First-principles data

When the H-vacancy pair (H_i–V_Sr) in tetragonal O3SrTi (charge -1, atom: Sr with 12 O at 2.67 to 2.86 Å, 3.9 Å from the defect) is calculated with r2SCAN meta-GGA, the ground-state q_Bader(Sr) is 1.63 e and the defect-induced change in the Bader charge on strontium is 0.00 e.